DFT results

amorphous Ga-Zn mixed oxide with a molar Ga-to-Zn ratio of 2:1, O atom (bonded to 3 Ga at 1.86 to 1.90 Å) (the higher in coupling of 2 such), defect-free, quenched sample 6 by r2SCAN with semicore states (remark: such values missed their lab check; a learned potential made the glass) => quadrupole coupling C_Q of ¹⁷O 6.30 MHz